First-principles data

DFT-r2SCAN gives TiV3In2C2 (space group P3m1) an elastic modulus c11 of 273 GPa, an elastic modulus c12 of 40.4 GPa, an elastic modulus c13 of 91.7 GPa, an elastic modulus c33 of 278 GPa, an elastic modulus c44 of 108 GPa and an elastic modulus c14 of 0.7 GPa.

DFT-r2SCAN gives trigonal Na2OsCdH6 (space group P-3m1) an electron effective mass m* of 0.74 mₑ.

r²SCAN+rVV10 gives Hf2Zr3P2Te4 (space group R-3m) a number of 5d electrons per hafnium atom in filled states of 3.1, a number of 4d electrons per zirconium atom in filled states of 3.3, a normalized first moment of the occupied Zr 4d projected density of states about EF of -2.88 eV, a number of 3p electrons per phosphorus atom in filled states of 3.8, a normalized first moment of the occupied P 3p projected density of states about EF of -4.36 eV and a number of 5s electrons per tellurium atom in filled states of 1.7.

DFT-r2SCAN gives cubic ScAg2Al (space group Fm-3m) a real permittivity ε′ at 633 nm of -5.9 and an imaginary dielectric function ε2(633 nm) of 15.

r²SCAN+rVV10 predicts that monoclinic Sr11Cd6Sb12 (space group C2/m) has a shear modulus μ of 26.8 GPa, a tensile modulus of 65.4 GPa, a Poisson's ratio of 0.22, a calculated density of 5.51 g/cc, a K of 38.9 GPa and an elastic anisotropy (universal index) of 0.10.

r²SCAN+U+rVV10 predicts that monoclinic KCuCoBr5 (space group C2/c) has a splitting between the top valence band and the next same-spin band of 0.00 eV.

DFT-r2SCAN gives tetragonal Pt6AlGe (space group I-42m) an unscreened free-electron (Drude) plasma energy of 3.31 eV, a smallest eigenvalue of the unscreened plasma frequency tensor of 3.02 eV, a solar absorptivity of the opaque material of 42 %, a visible transmittance T_vis at a film thickness of 10 nm of 15 %, a width of the hyperbolic frequency range of 0.00 eV and a mean ε2 over 800–2500 nm (interband only, no Drude term) of 33.

r²SCAN+rVV10 predicts that monoclinic Ba5Bi2O2 (space group C2/m) has an electron density-of-states effective mass of 1.3 mₑ, an effective conduction band density of states (300 K) of 3.9e+19 per cm³, an energy difference between the first and second conduction bands of 0.19 eV, a hole mass of 1.7 mₑ, a valence band DOS mass of 3.8 mₑ and an effective density of states in the valence band at 300 K of 1.9e+20 per cm³.

r²SCAN+rVV10 gives orthorhombic Ba2HfAs3 (space group Cmcm) a volume per atom of 30 Å3/atom.

DFT-r2SCAN gives tetragonal Sr2YPd4Sb3 (space group P-4m2) a shear modulus μ of 20.1 GPa, a tensile modulus of 55.6 GPa, a Poisson's ratio of 0.38, a calculated density of 7.32 g/cc, a K of 77.4 GPa and an elastic anisotropy (universal index) of 1.1.

DFT-r2SCAN predicts that orthorhombic VW2Si6 (space group C222) has an unscreened free-electron (Drude) plasma energy of 2.80 eV, a smallest eigenvalue of the unscreened plasma frequency tensor of 1.92 eV, a lowest-energy plasmon of 0.91 eV, an extent of the optically clear region above the plasmon energy of 0.00 eV, a solar absorptivity of the opaque material of 51 % and a visible transmittance T_vis at a film thickness of 10 nm of 17 %.

DFT-r2SCAN gives rhombohedral Sc2Mg3Ag3 (space group R3m) a ρλ product along the least favorable axis of 15.0 ×10⁻¹⁶ Ω m².